Computed values

Task: estimate the r²SCAN result for TiAl [P4/mmm, no. 123] (L1_0 structure, uniaxial compression along [001], other stresses relaxed) (remark: past the first instability in r2SCAN).
Answer: E_strain at 12% compressive strain 73.1 meV/atom and E_strain at 14% compressive strain 94.7 meV/atom

Q: What does r²SCAN give for Ti2AlC [P63/mmc] (MAX-phase structure, in tension along [0001], other stresses relaxed)?
A: The energy relative to the unstrained structure at 15% tensile strain is 197.4 meV/atom, the energy relative to the unstrained structure at 17.5% tensile strain is 251.8 meV/atom, the energy relative to the unstrained structure at 20% tensile strain is 308.1 meV/atom, the energy relative to the unstrained structure at 22.5% tensile strain is 365.3 meV/atom, the energy relative to the unstrained structure at 25% tensile strain is 422.0 meV/atom and the energy relative to the unstrained structure at 27.5% tensile strain is 477.1 meV/atom.

Task: estimate the GGA-PBEsol result for Co [P63/mmc, no. 194] (pure shear stress on the (10-10) plane in the [0001] direction).
Answer: E_strain at shear strain γ = 1.4% 0.7 meV/atom, E_strain at shear strain γ = 3.5% 4.4 meV/atom, E_strain at shear strain γ = 7% 17.2 meV/atom, E_strain at shear strain γ = 8.8% 26.0 meV/atom, E_strain at shear strain γ = 9.7% 31.1 meV/atom and E_strain at shear strain γ = 10.5% 35.5 meV/atom

Task: estimate the r²SCAN result for NbC [Fm-3m, no. 225] (pure shear stress on the (110) plane in the [1-10] direction).
Answer: E_strain at shear strain γ = 1.4% 1.9 meV/atom, E_strain at shear strain γ = 3.5% 11.7 meV/atom and E_strain at shear strain γ = 7% 45.5 meV/atom

Q: What does r²SCAN give for an ordered alloy with W on 1 of 16 Cu sites in Cu [Fm-3m, no. 225] (Cu15W (neutral, Im-3m), loaded in tension along [110] with the transverse and shear stresses relaxed)?
A: The energy relative to the unstrained structure at 1% tensile strain is 0.5 meV/atom, the energy relative to the unstrained structure at 2.5% tensile strain is 2.8 meV/atom, the energy relative to the unstrained structure at 5% tensile strain is 9.5 meV/atom, the energy relative to the unstrained structure at 6.2% tensile strain is 13.5 meV/atom, the energy relative to the unstrained structure at 6.9% tensile strain is 15.7 meV/atom and the energy relative to the unstrained structure at 7.5% tensile strain is 17.6 meV/atom.

Q: What does r²SCAN give for Ru [Fm-3m, no. 225] (biaxial tension, εxx = εyy, σzz = 0, z ⊥ (100)) (remark: run without spin, though a magnetic state lies lower at the highest stress; past the first instability in r2SCAN)?
A: The E_strain at 6% biaxial strain is 136.3 meV/atom, the E_strain at 8% biaxial strain is 232.6 meV/atom, the E_strain at 10% biaxial strain is 344.0 meV/atom, the E_strain at 11.3% biaxial strain is 419.2 meV/atom, the E_strain at 12% biaxial strain is 461.8 meV/atom and the E_strain at 12.5% biaxial strain is 490.9 meV/atom.

Q: What does r²SCAN give for an ordered alloy with As on 1 of 16 Ge sites in Ge [Fd-3m, no. 227] (cell formula Ge15As, SG F-43m, charge 0, shear plane (111), shear direction [11-2], other σij = 0)?
A: The E_strain at shear strain γ = 38.5% is 210.7 meV/atom and the E_strain at shear strain γ = 42% is 238.7 meV/atom.

Task: estimate the r²SCAN result for CoSi2 [Fm-3m] (fluorite-type structure, in shear on (110) along [001], other stresses relaxed) (remark: the structure may change to another form before the highest stress; past the first instability in r2SCAN).
Answer: E_strain at shear strain γ = 14.9% 70.4 meV/atom, E_strain at shear strain γ = 15.8% 76.7 meV/atom, E_strain at shear strain γ = 16.6% 83.1 meV/atom, E_strain at shear strain γ = 17.5% 89.9 meV/atom, E_strain at shear strain γ = 21% 123.2 meV/atom and E_strain at shear strain γ = 24.5% 165.9 meV/atom